Computed values

Within PBEsol, triclinic Ni4CuAg [P-1, no. 2] is found to have a magnetic moment of 0.29 μB/atom.
tetragonal FeBi2 (101) [I4/mcm, no. 140] (film 10.9 angstroms in thickness) was studied in WC, where its work function equals 3.93 eV.